First-principles data

Within r2SCAN, a Ga atom (bonded to 4 O; to 5 O without the defect; 3.99 Å from the defect) at an O vacancy (charge +2; the missing O was bonded to 2 Ga and 1 Zn; nearest metals Ga at 1.6 Å, Ga at 2.4 Å, Zn at 2.8 Å, Ga at 3.4 Å and Ga at 3.6 Å) in amorphous gallium zinc oxide with an atomic Ga:Zn ratio of 5:1 (remark: such values missed their lab check; a learned potential made the glass) is found to have a quadrupole coupling C_Q of ⁷¹Ga of 32.1 MHz and a field-gradient asymmetry η of 0.71.
Within RPBE//rev-vdW-DF2, Al(CH3)2Cl adsorbed on Al-terminated RuAl(100) precovered with 1.9 chd per nm² (1.61 nm² cell, chd: 1,3-cyclohexadiene) (remark: the same calculation in rev-vdW-DF2 missed its lab check on clean surfaces; the clean surface's cell may differ in width) is found to have a change in adsorption energy from the clean surface (positive if weaker) of 0.40 eV.
Within rev-vdW-DF2, the band of the rock of CH2 bonded to C and O (the highest in wavenumber of 3 such; one mode per cell) at the reacting site after the step O-HfCl3* + glycol → O-HfCl2(OCH2CH2OH)* + HCl (earlier: HfCl4 binds at O-H and loses Cl as HCl) on (101) surface of α-cristobalite SiO2 with 4.9 Q³ silanols/nm² (1.6 nm² surface cell) (remark: such values missed their lab check in r2SCAN+rVV10; the product may have lower forms) is found to have a harmonic wavenumber of 1088 cm-1.
Within r²SCAN with a full core hole, an O atom (neighbours In at 1.99 Å (which has 4 O), In at 2.02 Å (5 O), Ga at 2.05 Å (5 O); 2.85 Å from the defect) at an O vacancy (charge +2; the missing O was bonded to 1 In and 2 Ga; nearest metals Ga at 2.4 Å, In at 2.5 Å, Ga at 2.5 Å, In at 3.1 Å and Ga at 3.6 Å) in amorphous indium gallium oxide with an atomic In:Ga ratio of 1:2 (broadened by 1 eV, energy scale aligned to the experimental peak of ZnO) (remark: such values missed their lab check; a learned potential made the glass; includes a lasting rearrangement of the glass) is found to have an onset of the O K-edge absorption (where the cross-section reaches 0.25 Mb) of 530.62 eV, a centroid of the O K-edge absorption (over 528 to 548 eV) of 538.77 eV, a peak energy of the O K-edge absorption (1st of 5 peaks) of 533.4 eV, a peak energy of the O K-edge absorption (2nd of 5 peaks) of 536.3 eV, a peak energy of the O K-edge absorption (3rd of 5 peaks) of 538.4 eV and a peak energy of the O K-edge absorption (4th of 5 peaks) of 540.3 eV.